Simulation summary

Crystal; Symmetry; Theory; Result
Be11CP6; R3; r²SCAN+rVV10; theoretical minimum direct band gap 1.90 eV
KNa3SiO4; P-1; DFT-r2SCAN; "mass density 2.79 g cm⁻³; signed distance to the hull of all other phases (positive above) 8 meV atom⁻¹; cohesive energy 4.49 eV atom⁻¹"
double perovskite Sr2MgReO6; -; DFT-r2SCAN; "maximum local magnetic moment 0.46 Bohr magnetons; net magnetization 0.10 T; modulus of the electron spin polarization P(EF) 100 %; energy change from FM to the most stable non-FM ordering 13 meV per magnetic atom"
Li6Mg4O7; R-3m; DFT-PBEsol; thermal pressure coefficient at 300 K (PBEsol) 5.17 MPa/K